Simulation summary

Q: What does DFT (r2SCAN) give for the 197Au Mössbauer parameters of AuCrGeSe<sub>3</sub> (No. 63)?
A: The quadrupole splitting (Au) is -3.80 mm/s, the field gradient Vzz (Au) is -35.8 ×10²¹ V/m² and the field gradient's asymmetry (Au) is 0.12.

Q: What does DFT (r2SCAN) give for the 193Ir Mössbauer parameters of La<sub>4</sub>Ir<sub>2</sub>Pd (No. 12)?
A: The quadrupole splitting (Ir) is -3.56 mm/s, the field gradient Vzz (Ir) is -22.9 ×10²¹ V/m² and the field gradient's asymmetry (Ir) is 0.20.

Q: What does r²SCAN+rVV10 and r²SCAN give for P<sub>2</sub>S<sub>7</sub> (No. 2)?
A: The electron polaron mass is 2.0 m_e.

Q: What does r²SCAN with HSE06 band edges give for a Sb monovacancy in LaPdSbO<sub>6</sub> (No. 149) (host decomposition products as atomic reservoirs)?
A: The formation energy with Fermi level at valence band top (charge +3) is 3.02 eV.

Q: What does DFT (r2SCAN) give for the 197Au Mössbauer spectrum of Sc6AuZn3 (P21/m)?
A: The quadrupole splitting (Au) is 2.32 mm/s, the field gradient Vzz (Au) is 19.8 ×10²¹ V/m² and the field gradient's asymmetry (Au) is 0.80.

Q: What does r²SCAN+SOC give for Zr2FeZn3 (R-3m)?
A: The magnetic anisotropy constant is -0.12 MJ/m³ and the magnetic anisotropy energy is -0.072 meV per magnetic atom.

Task: estimate the DFT (r2SCAN) result for the 197Au Mössbauer parameters of La<sub>3</sub>Au<sub>2</sub>Ga<sub>3</sub> (No. 63).
Answer: quadrupole splitting (Au) 3.83 mm/s, field gradient Vzz (Au) 36.0 ×10²¹ V/m² and field gradient's asymmetry (Au) 0.15

Q: What does DFT (r2SCAN) give for the 193Ir Mössbauer parameters of IrPd<sub>3</sub> (No. 139)?
A: The quadrupole splitting (Ir) is 0.91 mm/s, the field gradient Vzz (Ir) is 5.88 ×10²¹ V/m² and the field gradient's asymmetry (Ir) is 0.00.

Q: What does r²SCAN with HSE06 band edges give for interstitial W in Y6WO12 (R-3) (in the growth that favours it most) (remark: further charges may be stable)?
A: The formation energy with Fermi level at valence band top (charge +6) is -12.76 eV, the formation energy with Fermi level at valence band top (charge +5) is -10.76 eV, the formation energy with Fermi level at valence band top (charge +4) is -8.83 eV, the formation energy with Fermi level at valence band top (charge +3) is -5.86 eV and the formation energy with Fermi level at valence band top (charge +2) is -2.65 eV.

Task: estimate the HSE06+SOC result for conduction electrons in high-pressure orthorhombic FeP<sub>4</sub>.
Answer: highest power factor over relaxation time (with a coefficient of at least 100 microvolt per K, 300 K) 8.9 ×10¹⁰ W/(m K² s)

Q: What does hybrid DFT (HSE06) give for Ag2CdF6 (P-1)?
A: The theoretical least direct gap is 2.94 eV.

Task: estimate the HSE06+SOC result for Ba<sub>3</sub>Te<sub>2</sub>S (No. 164).
Answer: undoped conductivity over relaxation time (900 K) 2.3e-05 ×10¹⁸ per Ω m s

Task: estimate the r²SCAN+SOC result for Co2AlB2 (P4/mbm).
Answer: magnetic anisotropy constant 0.047 MJ/m³ and magnetic anisotropy energy 0.0063 meV per magnetic atom

Q: What does r²SCAN with HSE06 band edges give for Ba on the Sc site in Ba<sub>3</sub>Sc<sub>4</sub>O<sub>9</sub> (No. 166) (6c site (0, 0, 0.16), most favorable growth conditions for this defect) (remark: further charges may be stable)?
A: The formation energy with Fermi level in mid gap is 1.56 eV.

Q: What does HSE06+SOC give for the GaN–In<sub>0.125</sub>Al<sub>0.375</sub>Ga<sub>0.5</sub>N heterointerface on a (0001) GaN substrate (remark: this method failed a lab check: barrier for holes)?
A: The hole barrier from the first layer into the second is 0.175 eV.

Task: estimate the r²SCAN+rVV10 result for CdOsBr<sub>6</sub> (No. 12).
Answer: field gradient Vzz (Os) 26.7 ×10²¹ V/m², field gradient's asymmetry (Os) 0.04, quadrupole coupling size (Os) 554 MHz and highest NQR line (Os) 277 MHz